Calculated properties

Q: What does r2SCAN give for the recoil ejection of H2O from the surface of rearranged form of amorphous SiO2 with free OH, then modified (added HCl: 2.8 per nm²) (kick along the outward normal to the group H2O as a whole, which has no covalent bonds to the surface and whose O lies 0.83 Å below the highest atom, 1.45 nm² cell at 0 K) (remark: a learned potential made the glass)?
A: The mean O–H bond distance within the group prior to the kick is 0.97 angstrom, the O-H distance at its nearest contact with the surface (before the kick) is 1.50 Å, the total Bader charge of the group before recoil is 0.04 e and the net Bader charge of the kicked oxygen atom prior to recoil is -1.30 e.